First-principles data

Compound & Symmetry & System & Functional & Remark & Result \\
\hline
rhombohedral FrCoF6 (francium cobalt fluoride) & R-3 & - & hybrid DFT (HSE06) & - & atomic volume 19 Å3/atom \\
tetragonal Zr-Ti-Au compound Zr2TiAu & P4/mmm & - & r2SCAN-L & - & density of electronic states g(E) within roughly 0.2 eV on either side of the Fermi level 0.918 states/eV per atom; ⟨vF⟩ 2.474 10⁵ m/s \\
trigonal CaSn2S3 (calcium tin sulfide) & P-3m1 & - & DFT (r2SCAN) & - & orientationally averaged effective hole mass (harmonic average) 0.206 m0 \\
monoclinic Cd3Ge3S2Se2Te2 & Cm & - & DFT (PBEsol) & - & crystal density 6.309 g/cm^3; mean nearest-neighbor separation 2.685 angstrom; lattice parameter a 20.71 angstrom; b 4.002 angstrom; cell length c 6.946 angstrom; lattice parameter β (conventional cell) 109.3 deg \\
tetragonal ordered MnFe2Al1.5In1.5 & I4/mmm & - & HISS & - & total magnetic moment per atom 1.6 Bohr magnetons per atom \\
PdAl2 & Fm-3m & - & PET-MAD-S 1.6 (machine-learned potential) & without LO-TO splitting & highest phonon wavenumber at q = 0 (without LO–TO splitting) 273 1/cm \\
FrScSe2 & P63/mmc & - & DFT (PBEsol) & - & atomic volume 29 Å3/atom \\
tetragonal ordered Cd0.2Mg0.8S0.2Se0.8 & I-4m2 & - & PET-OMAD-S (machine-learned potential) & - & VRH shear modulus G 13.44 GPa; VRH-averaged elastic modulus E 36.89 GPa; elastic constant C11 71.28 GPa; elastic constant C12 31.33 GPa; elastic constant C13 42.75 GPa; elastic constant C33 58.42 GPa \\
monoclinic CdAlSiN3 & P21 & +1.5% isotropic strain within the (100) plane & DFT (r2SCAN) & - & elastic strain energy 6.065 meV/atom; average in-plane stress (σxx + σyy)/2 (tensile > 0) 5.660 GPa \\
tetragonal MgLiCuSnS4 & I-4 & +3% isotropic strain within the (001) plane & DFT (PBEsol) & - & theoretical band gap Eg 0.8 eV \\
hexagonal Ti2Se (titanium selenide) & P63/mmc & - & DFT (PBEsol) & - & formation enthalpy -0.8 eV/atom \\
monoclinic BaSr2CdTe4 (barium strontium cadmium telluride) & P2/m & - & MACE-MPA-0 (machine-learned potential) & - & lowest ω_opt(Γ) (< 0 if imaginary) -57.09 1/cm \\
LaAuAl & Imm2 & - & DFT (PBEsol) & - & electron-phonon coupling strength λ 0.390; mean free path of electrons at room temperature 4.833 nm \\
antiperovskite Mg3NBi & - & - & DFT (r2SCAN) & - & bulk modulus B 82 GPa \\
tetragonal Ga2AlBN4 & P-42m & - & PET-OMat-S (machine-learned potential) & - & bulk modulus B 209 GPa \\
orthorhombic Hf2Ta2C3N & Pmmm & - & PET-OMat-S (machine-learned potential) & - & lowest ω_opt(Γ) (< 0 if imaginary) 110.9 1/cm \\
trigonal Ta4Nb2C3 (tantalum niobium carbide) & P3m1 & - & hybrid DFT (HSE06) & - & density of electronic states g(E) within roughly 0.2 eV on either side of the Fermi level 0.206 states/eV per atom \\
trigonal ordered TiSSe0.5Te0.5 & P3m1 & - & optB88-vdW & - & atomic volume 22 Å3/atom \\
K2Mg2PSb & P4mm & - & hybrid DFT (HSE06) & - & theoretical band gap Eg 1.9 eV \\
orthorhombic MgInAlO4 (magnesium indium aluminum oxide) & Imma & - & DFT (PBEsol) & - & polycrystalline shear wave velocity 3.935 km/s; Debye temperature from elastic constants 585.0 K \\
monoclinic KAgO2 (potassium silver oxide) & C2/c & - & DFT (PBEsol) & - & atomic volume 20 Å3/atom \\
BaSr2CaSe4 & P2/m & - & DFT (r2SCAN) & - & lowest ω_opt(Γ) (< 0 if imaginary) 65.27 1/cm; lattice thermal conductivity at room temperature, averaged over x, y and z 4.334 W/(m·K); average lattice thermal conductivity of the isotopically pure crystal at room temperature 4.410 W/(m·K) \\
rhombohedral FeHfF6 (iron hafnium fluoride) & R-3m & - & DFT (PBEsol) & - & atomic volume 17 Å3/atom \\
cubic Nb-Ti-Mn compound NbTiMn4 & F-43m & at the lattice parameters of HfTiMn4 & mBEEF & doubtful & total magnetic moment per atom 0.9 Bohr magnetons per atom \\
CsAu2F3 & Immm & - & vdW-DF3-opt2 & - & atomic volume 20 Å3/atom \\
monoclinic ordered KYSe0.5S1.5 & Cm & - & DFT (PBEsol) & doubtful: it relaxed to a cell whose proportions differ from the given one's by over 8% & static εr 12 \\
L12 TiRh3 & - & uniaxially strained by +3% along [001] & DFT (PBEsol) & - & lowest ω_opt(Γ) (< 0 if imaginary) 159.2 1/cm \\
hexagonal Gd2O3 & P-3m1 & [1-100]–[0001] shear strain: +2.25% & DFT (PBEsol) & - & largest local spin magnetic moment μ_spin 6.838 Bohr magnetons; elastic strain energy 1.734 meV/atom; shear stress σs 1.787 GPa \\
triclinic Na2HgCl3I & P1 & at the lattice parameters of Ag2HgCl3I & hybrid DFT (HSE06) & - & theoretical band gap Eg 3.5 eV \\
hexagonal Sc-Zn compound ScZn3 & P63/mmc & at the lattice parameters of TiZn3 & hybrid DFT (HSE06) & - & density of electronic states g(E) within roughly 0.2 eV on either side of the Fermi level 0.367 states/eV per atom \\
orthorhombic ordered In0.2Ga0.8As0.4Sb0.6 & Imm2 & +2% isotropic strain within the (001) plane & DFT (r2SCAN) & - & lowest ω_opt(Γ) (< 0 if imaginary) 46.06 1/cm \\
Al4ZrTiO10 & Amm2 & - & DFT (PBEsol) & - & static εr 18 \\